With HSE06 ΔSCF on r²SCAN+rVV10 geometries, we obtain for a C atom (in CHO2; bonded to H and 2 O) of reacted HCOOH (split into CHO2 (on Mg) and H (on O)) on bare MgO(100) surface (at a coverage of 0.71/nm²) (remark: not checked against measurements; other products may be lower; less sure, as electrons probably drifted into a level that the hole pulls down) a C 1s core-level binding energy shift ΔE_B referenced to C coordinated by H and 2 O in the free HCOOH molecule of -2.81 eV.